Calculated properties

Crystal; Symmetry; System; Theory; Result
Sb₂SeTe₂; -; two-dimensional structure, both in-plane lattice constants changed by +2.25%; GGA-PBEsol; wavenumber of the lowest-lying optical phonon at the Brillouin zone centre (negative if imaginary) 48.99 cm^-1
Pb₄C₃Ge; P4̄3m; -; PW91; density of states within about 0.2 eV of the Fermi energy 0.199 states/eV per atom